crystal	symmetry	theory	result
monoclinic CsZnBr<sub>3</sub>	C2/m	r2SCAN + spin-orbit coupling	r2SCAN gap with the coupling 4.23 eV
full-Heusler YPd<sub>2</sub>Bi	-	HSE06	computed band gap with spin-orbit coupling 0.00 eV
rhombohedral YAu<sub>2</sub>Sb	R3m	r2SCAN	states at the Fermi level 0.20 per eV per atom
Sr2Ir3PdSb4	P-4m2	r2SCAN	computed band gap with spin-orbit coupling 0.00 eV
tetragonal Zr<sub>2</sub>TiCu	P4/mmm	r2SCAN	formation energy -0.06 eV per atom
tetragonal HfMn<sub>4</sub>Al<sub>8</sub>	I4/mmm	r2SCAN	net magnetic moment 0.73 μB per atom
La2PtSe	R-3m	r2SCAN+rVV10	elastic constant (C11) 108 GPa; elastic constant (C12) 46.3 GPa; elastic constant (C13) 53.4 GPa; elastic constant (C33) 125 GPa; elastic constant (C44) 20.2 GPa; elastic constant (C14) 4.0 GPa
rhombohedral RhTe<sub>6</sub>Br<sub>3</sub>	R-3c	r2SCAN + spin-orbit coupling	valence spin splitting 0.00 meV; valence spin splitting coefficient α 0.00 eV Å; conduction spin splitting 0.00 meV; conduction spin splitting coefficient α 0.00 eV Å
PoCl	C2/m	r2SCAN+rVV10 shifted to the HSE06 gap	refractive index at 589 nm (at 19° from c) 3.72; refractive index at 589 nm (at 16° from a) 4.26; refractive index at 589 nm (along b) 4.76
rhombohedral Rb<sub>2</sub>Mo<sub>9</sub>S<sub>11</sub>	R-3c	r2SCAN	mean Bader basin volume (Rb) 27.0 Å³; mean Bader basin volume (Mo) 13.7 Å³; mean Bader basin volume (S) 26.0 Å³
Li2WO4	R-3	r2SCAN shifted to the HSE06 gap	onset of direct absorption at 1 per μm 6.83 eV; computed onset above band gap 0.05 eV; onset of direct absorption at 10 per μm 6.91 eV; direct absorption at 589 nm 0.00 per μm; efficiency of an ideal solar cell 0.5 μm thick by direct absorption 0.0 %
monoclinic AgHfO(PO<sub>4</sub>)	C2/c	HSE06	computed band gap 4.62 eV
orthorhombic Y<sub>2</sub>CuGe<sub>6</sub>	Amm2	r2SCAN	electrons per atom (filled shells, Y 4d) 2.2; band centre from the Fermi level (filled shells, Y 4d) -2.90 eV; electrons per atom (filled shells, Cu 3d) 9.7; band centre from the Fermi level (filled shells, Cu 3d) -4.42 eV; electrons per atom (filled shells, Ge 4s) 1.4; band centre from the Fermi level (filled shells, Ge 4s) -8.84 eV
tetragonal DyAgSb<sub>2</sub>	P4/nmm	r2SCAN	colour CIELAB (L*) 73; colour CIELAB (a*) 2; colour CIELAB (b*) 0.00; colour CIELAB (C*) 2
ZrCu4Zn8	I4/mmm	r2SCAN	field gradient Vzz (Zr) 4.06 ×10²¹ V/m²; field gradient's asymmetry (Zr) 0.00; quadrupole coupling size (Zr) 17.3 MHz; highest NQR line (Zr) 5.18 MHz; field gradient Vzz (Cu) 1.79 ×10²¹ V/m²; field gradient's asymmetry (Cu) 0.88
C3H5ClCu2N4S	C2/c	r2SCAN+rVV10	electrons per atom (filled shells, Cu 3d) 9.7; band centre from the valence band top (filled shells, Cu 3d) -1.07 eV; electrons per atom (filled shells, C 2p) 2.7; band centre from the valence band top (filled shells, C 2p) -5.97 eV; electrons per atom (filled shells, N 2p) 2.9; band centre from the valence band top (filled shells, N 2p) -5.92 eV
orthorhombic ThGe<sub>2</sub>	Cmmm	r2SCAN	electrons per atom (filled shells, Th 6d) 2.8; band centre from the Fermi level (filled shells, Th 6d) -2.89 eV; electrons per atom (filled shells, Th 5f) 0.5; band centre from the Fermi level (filled shells, Th 5f) -1.62 eV; electrons per atom (filled shells, Ge 4s) 1.3; band centre from the Fermi level (filled shells, Ge 4s) -8.32 eV
cubic TiCoBi	F-43m	r2SCAN	energy above hull 1 meV/atom; cohesive energy 4.17 eV/atom; density 9.77 g/cm³; formation energy with spin-orbit coupling -0.224 eV/atom
monoclinic Gd<sub>2</sub>Hf<sub>2</sub>O<sub>7</sub>	C2/m	r2SCAN	hole mass (at 6° from [10−1]) 0.97 m_e; hole mass (along b) 4.5 m_e; hole mass (at 7° from [101]) 8.3 m_e
cubic CaMgPdAg	F-43m	r2SCAN	permittivity at 633 nm (ε1) -13; permittivity at 633 nm (ε2) 2.6
rhombohedral SiAs<sub>2</sub>Te<sub>4</sub>	R-3m	r2SCAN+rVV10	bulk modulus 40 GPa
C7H4AgBrO3	P2_1/c, no. 14	r2SCAN+rVV10	computed least direct gap 2.73 eV
orthorhombic Sc<sub>2</sub>Au<sub>3</sub>Zn<sub>5</sub>	Cmc2<sub>1</sub>	r2SCAN	mean Bader basin volume (Sc) 11.7 Å³; mean Bader basin volume (Au) 25.1 Å³; mean Bader basin volume (Zn) 14.8 Å³
orthorhombic Ag<sub>3</sub>PdF<sub>6</sub>	Fmmm	r2SCAN	electron density of states mass 2.9 m_e; effective density of conduction states at 300 K 1.2e+20 per cm³; distance to the next conduction band of its spin 0.70 eV; hole mass 6.8 m_e; hole density of states mass 7.4 m_e; effective density of valence states at 300 K 5e+20 per cm³